First-principles data

Na2LiNb3Rh3In3 (space group Imm2) was studied in HSE06, where its Na–neighbour distance averaged over the 8 closest atoms equals 2.794 Å.